Computed values

At the r2SCAN with a full core hole level, an O atom (neighbours In at 2.08 Å (which has 5 O), In at 2.09 Å (5 O), In at 2.15 Å (5 O)) in amorphous In-Ga oxide (In:Ga = 1:2) (defect-free, quenched sample 3, 1 eV broadening, energy scale calibrated to ZnO's measured peak) (remark: not checked against measurements; a learned potential made the glass) shows an O K-edge XAS peak cross-section (1st of 4 peaks) of 1.09 Mb, a cross section at the 2nd of 4 maxima in the O K-edge NEXAFS of 0.62 Mb, an oxygen K-edge X-ray absorption cross section at peak 3 of 4 of 0.66 Mb and an O K-edge absorption cross section at the 4th of 4 peaks of 0.40 Mb.